Computed values

A rhodium-on-zinc substitution in zinc-blende ZnS (F-43m) was studied in HSE06, where its closest rhodium–sulfur distance, charge state +1 equals 2.27 Å, its distance of the Rh atom from the lattice site, charge +1 equals 0.02 Å, its closest rhodium–sulfur distance, charge state 0 equals 2.37 Å, its distance of the Rh atom from the lattice site, charge 0 equals 0.03 Å, its closest rhodium–sulfur distance, charge state -1 equals 2.35 Å and its distance of the Rh atom from the lattice site, charge -1 equals 0.29 Å.